When Zr3PtCu2Al3 in P-62m is calculated with EAM (force field) (remark: doubtful: it relaxed to a cell whose proportions differ from the given one's by over 8%), the bulk modulus is 112 GPa.

We ran HSE06 on Zr4CoPt (100) in #97 (13.0 Å film) and found that its density of states within about 0.2 eV of the Fermi level is 0.888 states/eV per atom.